Calculated properties

Task: estimate the r²SCAN result for Ta6PdAu (space group Pm-3).
Answer: electric field gradient V_zz at Ta 10.3 ×10²¹ V/m², EFG asymmetry (Ta) 0.51, modulus of the tantalum nuclear quadrupole coupling e²Qq/h 791 MHz, highest nuclear quadrupole resonance frequency of tantalum 165 MHz, electric field gradient V_zz at Pd 0.00 ×10²¹ V/m² and electric field gradient V_zz at Au 0.00 ×10²¹ V/m²

Task: estimate the r²SCAN+rVV10 result for Fr4InSbCl12 (space group P4/mmm, No. 123).
Answer: electric field gradient V_zz at Sb -0.79 ×10²¹ V/m², EFG asymmetry (Sb) 0.00, modulus of the antimony nuclear quadrupole coupling e²Qq/h 10.3 MHz and highest nuclear quadrupole resonance frequency of antimony 3.10 MHz

Task: estimate the r²SCAN result for Sr6Ag2S (space group P21/c).
Answer: electric field gradient V_zz at Ag 3.63 ×10²¹ V/m², EFG asymmetry (Ag) 0.84, electric field gradient V_zz at S -0.77 ×10²¹ V/m², EFG asymmetry (S) 0.75, modulus of the sulfur nuclear quadrupole coupling e²Qq/h 1.29 MHz and highest nuclear quadrupole resonance frequency of sulfur 0.700 MHz

Task: estimate the r²SCAN result for Mg2Ag5Au5 (space group C2/m).
Answer: electric field gradient V_zz at Mg 0.19 ×10²¹ V/m², EFG asymmetry (Mg) 0.79, modulus of the magnesium nuclear quadrupole coupling e²Qq/h 0.933 MHz and highest nuclear quadrupole resonance frequency of magnesium 0.256 MHz

Task: estimate the r²SCAN result for Ca2NiCu2 (space group Immm, No. 71).
Answer: electric field gradient V_zz at Ca -2.17 ×10²¹ V/m², EFG asymmetry (Ca) 0.39, modulus of the calcium nuclear quadrupole coupling e²Qq/h 2.14 MHz, highest nuclear quadrupole resonance frequency of calcium 0.452 MHz, electric field gradient V_zz at Ni -2.29 ×10²¹ V/m² and EFG asymmetry (Ni) 0.16

Task: estimate the r²SCAN+rVV10 result for NaMnPaSe4 (space group Imma, No. 74).
Answer: electric field gradient V_zz at Na -1.07 ×10²¹ V/m², EFG asymmetry (Na) 0.38, modulus of the sodium nuclear quadrupole coupling e²Qq/h 2.70 MHz, highest nuclear quadrupole resonance frequency of sodium 1.38 MHz, electric field gradient V_zz at Mn -1.88 ×10²¹ V/m² and EFG asymmetry (Mn) 0.68

Task: estimate the r²SCAN result for LaCdSnH (space group P4/nmm, No. 129).
Answer: electric field gradient V_zz at La 5.59 ×10²¹ V/m², EFG asymmetry (La) 0.00, modulus of the lanthanum nuclear quadrupole coupling e²Qq/h 27.9 MHz, highest nuclear quadrupole resonance frequency of lanthanum 5.97 MHz, electric field gradient V_zz at Cd -4.61 ×10²¹ V/m² and EFG asymmetry (Cd) 0.00

Task: estimate the r²SCAN result for VFeP (space group Pnma, No. 62).
Answer: electric field gradient V_zz at V -3.13 ×10²¹ V/m², EFG asymmetry (V) 0.04, modulus of the vanadium nuclear quadrupole coupling e²Qq/h 3.93 MHz, highest nuclear quadrupole resonance frequency of vanadium 0.842 MHz, electric field gradient V_zz at Fe -2.01 ×10²¹ V/m² and EFG asymmetry (Fe) 0.53

Q: What does r²SCAN give for CaPd4Si3 (space group P4/mmm)?
A: The electric field gradient V_zz at Ca is -0.41 ×10²¹ V/m², the EFG asymmetry (Ca) is 0.00, the modulus of the calcium nuclear quadrupole coupling e²Qq/h is 0.401 MHz, the highest nuclear quadrupole resonance frequency of calcium is 0.086 MHz, the electric field gradient V_zz at Pd is 0.83 ×10²¹ V/m² and the EFG asymmetry (Pd) is 0.35.

Q: What does r²SCAN+rVV10 give for Rb4ZrS4 (space group P42/nmc)?
A: The electric field gradient V_zz at Rb is -2.62 ×10²¹ V/m², the EFG asymmetry (Rb) is 0.71, the modulus of the rubidium nuclear quadrupole coupling e²Qq/h is 8.47 MHz, the highest nuclear quadrupole resonance frequency of rubidium is 4.58 MHz, the electric field gradient V_zz at Zr is -0.011 ×10²¹ V/m² and the EFG asymmetry (Zr) is 0.00.

Task: estimate the r²SCAN+rVV10 result for La5Ag2N2 (space group Ima2, No. 46).
Answer: electric field gradient V_zz at Ag 8.01 ×10²¹ V/m² and EFG asymmetry (Ag) 0.33

Q: What does r²SCAN+rVV10 give for Tl2HfI2Br4 (space group C2/m, No. 12)?
A: The electric field gradient V_zz at Tl is 3.29 ×10²¹ V/m², the EFG asymmetry (Tl) is 0.81, the electric field gradient V_zz at Hf is 11.8 ×10²¹ V/m², the EFG asymmetry (Hf) is 0.14, the modulus of the hafnium nuclear quadrupole coupling e²Qq/h is 964 MHz and the highest nuclear quadrupole resonance frequency of hafnium is 206 MHz.

Q: What does r²SCAN+U give for MgNpO4 (space group Cmmm, No. 65)?
A: The electric field gradient V_zz at Mg is -1.72 ×10²¹ V/m², the EFG asymmetry (Mg) is 0.75, the modulus of the magnesium nuclear quadrupole coupling e²Qq/h is 8.27 MHz and the highest nuclear quadrupole resonance frequency of magnesium is 2.28 MHz.

Task: estimate the r²SCAN+rVV10 result for CeSc2Br6 (space group C2/m, No. 12).
Answer: electric field gradient V_zz at Sc 1.05 ×10²¹ V/m², EFG asymmetry (Sc) 0.96, modulus of the scandium nuclear quadrupole coupling e²Qq/h 5.56 MHz and highest nuclear quadrupole resonance frequency of scandium 1.07 MHz

Q: What does r²SCAN+rVV10 give for ScTe4 (space group P4/mcc, No. 124)?
A: The electric field gradient V_zz at Sc is 0.14 ×10²¹ V/m², the EFG asymmetry (Sc) is 0.00, the modulus of the scandium nuclear quadrupole coupling e²Qq/h is 0.736 MHz, the highest nuclear quadrupole resonance frequency of scandium is 0.158 MHz, the electric field gradient V_zz at Te is -50.7 ×10²¹ V/m² and the EFG asymmetry (Te) is 1.

Q: What does r²SCAN+rVV10 give for C28H36S2 (space group P-1, No. 2)?
A: The electric field gradient V_zz at S is 17.1 ×10²¹ V/m², the EFG asymmetry (S) is 0.78, the modulus of the sulfur nuclear quadrupole coupling e²Qq/h is 28.7 MHz and the highest nuclear quadrupole resonance frequency of sulfur is 15.7 MHz.